First-principles data

| formula | symmetry | method | remark | result | lab value |
|---|---|---|---|---|---|
| Sc5SeS5 | C2/m | r2SCAN+rVV10 | - | elongation of the equilibrium morphology 1.02; degree of flatness of the equilibrium particle shape 1.11; Wulff area ratio A$_{hkl}$/A$_{total}$ for the dominant form 36 %; mean surface energy of the equilibrium morphology 0.75 J/m²; formation energy at a particle size of 5 nm -2.022 eV per atom; sphericity (Wulff construction) 0.81 | - |
| Pt$_{2}$Co | I4/mmm | r2SCAN | - | elongation of the equilibrium morphology 1; degree of flatness of the equilibrium particle shape 1.24; mean surface energy of the equilibrium morphology 1.86 J/m²; formation energy at a particle size of 5 nm 0.057 eV per atom; sphericity (Wulff construction) 0.93 | - |
| PbCd$_{2}$Ti$_{10}$B$_{16}$ | P3m1 | r2SCAN | - | elongation of the equilibrium morphology 1; degree of flatness of the equilibrium particle shape 3.04; Wulff area ratio A$_{hkl}$/A$_{total}$ for the dominant form 55 %; mean surface energy of the equilibrium morphology 1.78 J/m²; formation energy at a particle size of 5 nm -0.739 eV per atom; sphericity (Wulff construction) 0.76 | - |
| Zr$_{5}$TlB$_{8}$Bi | P3m1 | r2SCAN+rVV10 | - | elongation of the equilibrium morphology 1; Wulff area ratio A$_{hkl}$/A$_{total}$ for the dominant form 84 %; mean surface energy of the equilibrium morphology 0.59 J/m² | - |
| AgCd2AlO4 | I-42m | r2SCAN | - | elongation of the equilibrium morphology 1.08; degree of flatness of the equilibrium particle shape 1; Wulff area ratio A$_{hkl}$/A$_{total}$ for the dominant form 50 %; mean surface energy of the equilibrium morphology 1.02 J/m²; formation energy at a particle size of 5 nm -1.517 eV per atom; sphericity (Wulff construction) 0.93 | - |
| Nb$_{2}$AuPd$_{3}$Te$_{12}$ | C2/m | r2SCAN+rVV10 | - | elongation of the equilibrium morphology 1.29; degree of flatness of the equilibrium particle shape 2.49; Wulff area ratio A$_{hkl}$/A$_{total}$ for the dominant form 50 %; mean surface energy of the equilibrium morphology 0.39 J/m²; formation energy at a particle size of 5 nm -0.240 eV per atom; sphericity (Wulff construction) 0.76 | - |
| Sc$_{6}$Ge$_{7}$Br | Cmcm | r2SCAN+rVV10 | - | elongation of the equilibrium morphology 1.03; degree of flatness of the equilibrium particle shape 5.49; Wulff area ratio A$_{hkl}$/A$_{total}$ for the dominant form 74 %; mean surface energy of the equilibrium morphology 0.47 J/m²; formation energy at a particle size of 5 nm -0.775 eV per atom | - |
| Cu$_{3}$Sb | Cmcm | r2SCAN | with most of the surface rearranged | elongation of the equilibrium morphology 1.05; degree of flatness of the equilibrium particle shape 1.65; Wulff area ratio A$_{hkl}$/A$_{total}$ for the dominant form 36 %; mean surface energy of the equilibrium morphology 0.78 J/m²; formation energy at a particle size of 5 nm 0.136 eV per atom; sphericity (Wulff construction) 0.89 | - |
| Cu$_{4}$BaNaKO$_{8}$ | P2$_{1}$/m | r2SCAN+U | - | elongation of the equilibrium morphology 2.28; degree of flatness of the equilibrium particle shape 1.54; Wulff area ratio A$_{hkl}$/A$_{total}$ for the dominant form 27 %; mean surface energy of the equilibrium morphology 0.47 J/m²; formation energy at a particle size of 5 nm -1.190 eV per atom; sphericity (Wulff construction) 0.78 | - |
| AlRb$_{3}$P$_{2}$ | Ibam | r2SCAN+rVV10 | with most of the surface rearranged | elongation of the equilibrium morphology 1.09; degree of flatness of the equilibrium particle shape 1.43; Wulff area ratio A$_{hkl}$/A$_{total}$ for the dominant form 54 %; mean surface energy of the equilibrium morphology 0.30 J/m²; formation energy at a particle size of 5 nm -0.515 eV per atom; sphericity (Wulff construction) 0.90 | - |
| HfC | P6$_{3}$/mmc | r2SCAN | - | elongation of the equilibrium morphology 1; degree of flatness of the equilibrium particle shape 1.05; Wulff area ratio A$_{hkl}$/A$_{total}$ for the dominant form 38 %; mean surface energy of the equilibrium morphology 1.96 J/m²; formation energy at a particle size of 5 nm -0.580 eV per atom; sphericity (Wulff construction) 0.86 | HfC (phase not stated): mean surface energy 2.13 J/m² (1723 K, multiphase equilibrium) |
| Sc$_{17}$KSe$_{25}$ | P1 | r2SCAN | - | elongation of the equilibrium morphology 1.05; degree of flatness of the equilibrium particle shape 5.82; Wulff area ratio A$_{hkl}$/A$_{total}$ for the dominant form 74 %; mean surface energy of the equilibrium morphology 0.20 J/m²; formation energy at a particle size of 5 nm -1.858 eV per atom | - |
| Hf$_{5}$InLa$_{3}$Se$_{3}$S$_{10}$ | C2/m | r2SCAN | - | elongation of the equilibrium morphology 1.03; degree of flatness of the equilibrium particle shape 9.59; Wulff area ratio A$_{hkl}$/A$_{total}$ for the dominant form 84 % | - |
| Sc$_{4}$AsS$_{3}$ | I4/mmm | r2SCAN+rVV10 | - | elongation of the equilibrium morphology 1; degree of flatness of the equilibrium particle shape 1.01; mean surface energy of the equilibrium morphology 0.81 J/m²; formation energy at a particle size of 5 nm -1.889 eV per atom; sphericity (Wulff construction) 0.81 | - |
| Ba2NiO4 | I4/mmm | r2SCAN | - | elongation of the equilibrium morphology 1; degree of flatness of the equilibrium particle shape 1.88; Wulff area ratio A$_{hkl}$/A$_{total}$ for the dominant form 50 %; mean surface energy of the equilibrium morphology 0.52 J/m²; formation energy at a particle size of 5 nm -2.016 eV per atom | - |
| Ta$_{28}$O$_{33}$ | Amm2 | r2SCAN | - | elongation of the equilibrium morphology 1.23; degree of flatness of the equilibrium particle shape 2.1; Wulff area ratio A$_{hkl}$/A$_{total}$ for the dominant form 53 %; mean surface energy of the equilibrium morphology 1.01 J/m²; formation energy at a particle size of 5 nm -2.161 eV per atom; sphericity (Wulff construction) 0.77 | - |
| BiLa$_{3}$O$_{2}$ | I4/mmm | r2SCAN | - | elongation of the equilibrium morphology 1; degree of flatness of the equilibrium particle shape 1.04; Wulff area ratio A$_{hkl}$/A$_{total}$ for the dominant form 27 %; mean surface energy of the equilibrium morphology 0.71 J/m²; formation energy at a particle size of 5 nm -2.291 eV per atom; sphericity (Wulff construction) 0.98 | - |
| NbB3 | C2/c | r2SCAN | - | elongation of the equilibrium morphology 1.02; degree of flatness of the equilibrium particle shape 1.68; Wulff area ratio A$_{hkl}$/A$_{total}$ for the dominant form 32 %; mean surface energy of the equilibrium morphology 2.00 J/m²; formation energy at a particle size of 5 nm -0.373 eV per atom; sphericity (Wulff construction) 0.88 | - |
| YLu$_{2}$C | P6$_{3}$mc | r2SCAN+D4 | - | elongation of the equilibrium morphology 1; degree of flatness of the equilibrium particle shape 1.1 | - |
| W$_{2}$B | I4/mcm | r2SCAN | - | elongation of the equilibrium morphology 1; degree of flatness of the equilibrium particle shape 1.02; mean surface energy of the equilibrium morphology 3.33 J/m²; formation energy at a particle size of 5 nm 0.053 eV per atom; sphericity (Wulff construction) 0.96 | - |
| Ti6Re2Os3Hg5 | P-4m2 | r2SCAN+rVV10 | - | elongation of the equilibrium morphology 1; degree of flatness of the equilibrium particle shape 3.61; Wulff area ratio A$_{hkl}$/A$_{total}$ for the dominant form 65 %; mean surface energy of the equilibrium morphology 1.14 J/m²; formation energy at a particle size of 5 nm -0.205 eV per atom; sphericity (Wulff construction) 0.70 | - |
| NbY$_{6}$O$_{12}$ | R$\bar{3}$ | r2SCAN | - | elongation of the equilibrium morphology 1.01; degree of flatness of the equilibrium particle shape 1; Wulff area ratio A$_{hkl}$/A$_{total}$ for the dominant form 74 %; mean surface energy of the equilibrium morphology 0.88 J/m²; formation energy at a particle size of 5 nm -3.508 eV per atom; sphericity (Wulff construction) 0.85 | - |
| Hf$_{10}$Ge$_{4}$Si$_{8}$SbTe | Pmmn | r2SCAN | - | elongation of the equilibrium morphology 1; degree of flatness of the equilibrium particle shape 23.88; Wulff area ratio A$_{hkl}$/A$_{total}$ for the dominant form 92 %; sphericity (Wulff construction) 0.27 | - |
| Hf2CN | R-3m | r2SCAN | - | elongation of the equilibrium morphology 1; degree of flatness of the equilibrium particle shape 1; Wulff area ratio A$_{hkl}$/A$_{total}$ for the dominant form 99 %; mean surface energy of the equilibrium morphology 1.74 J/m²; formation energy at a particle size of 5 nm -1.365 eV per atom; sphericity (Wulff construction) 0.81 | - |
| PtAg$_{6}$F$_{12}$ | R$\bar{3}$ | r2SCAN | - | elongation of the equilibrium morphology 1; degree of flatness of the equilibrium particle shape 1.27; Wulff area ratio A$_{hkl}$/A$_{total}$ for the dominant form 34 %; mean surface energy of the equilibrium morphology 0.28 J/m²; formation energy at a particle size of 5 nm -1.322 eV per atom; sphericity (Wulff construction) 0.88 | - |
| RbOsP$_{2}$O$_{8}$ | C2/m | r2SCAN | - | elongation of the equilibrium morphology 1.14; degree of flatness of the equilibrium particle shape 2.38; Wulff area ratio A$_{hkl}$/A$_{total}$ for the dominant form 55 %; mean surface energy of the equilibrium morphology 0.53 J/m²; formation energy at a particle size of 5 nm -1.935 eV per atom | - |
| KCa4Hg2TlC16 | C2/m | r2SCAN+rVV10 | - | elongation of the equilibrium morphology 1.15; degree of flatness of the equilibrium particle shape 4.78; Wulff area ratio A$_{hkl}$/A$_{total}$ for the dominant form 72 %; mean surface energy of the equilibrium morphology 0.71 J/m²; formation energy at a particle size of 5 nm -0.014 eV per atom; sphericity (Wulff construction) 0.61 | - |
| rock salt TiC | - | r2SCAN | - | elongation of the equilibrium morphology 1; degree of flatness of the equilibrium particle shape 1; Wulff area ratio A$_{hkl}$/A$_{total}$ for the dominant form 100 %; mean surface energy of the equilibrium morphology 1.78 J/m²; formation energy at a particle size of 5 nm -0.812 eV per atom | mean surface energy 1.19 J/m² (polycrystal) |
| PbSe$_{2}$ | I4/mcm | r2SCAN+rVV10 | - | elongation of the equilibrium morphology 1; degree of flatness of the equilibrium particle shape 1.2; Wulff area ratio A$_{hkl}$/A$_{total}$ for the dominant form 63 %; mean surface energy of the equilibrium morphology 0.42 J/m²; formation energy at a particle size of 5 nm -0.326 eV per atom; sphericity (Wulff construction) 0.93 | - |
| CsAsSeS$_{5}$ | Pnma | r2SCAN+rVV10 | - | elongation of the equilibrium morphology 1.06; degree of flatness of the equilibrium particle shape 1.13; mean surface energy of the equilibrium morphology 0.17 J/m²; formation energy at a particle size of 5 nm -0.339 eV per atom | - |
| anatase TiO2 | I41/amd | r2SCAN | - | elongation of the equilibrium morphology 1.5; degree of flatness of the equilibrium particle shape 1; Wulff area ratio A$_{hkl}$/A$_{total}$ for the dominant form 92 %; mean surface energy of the equilibrium morphology 0.71 J/m²; formation energy at a particle size of 5 nm -3.256 eV per atom; sphericity (Wulff construction) 0.85 | mean surface energy 0.7 J/m² (anatase) |
| NaO2 | Cmcm | r2SCAN | - | elongation of the equilibrium morphology 1.19; degree of flatness of the equilibrium particle shape 1.2; Wulff area ratio A$_{hkl}$/A$_{total}$ for the dominant form 34 %; mean surface energy of the equilibrium morphology 0.38 J/m²; formation energy at a particle size of 5 nm -0.837 eV per atom; sphericity (Wulff construction) 0.90 | - |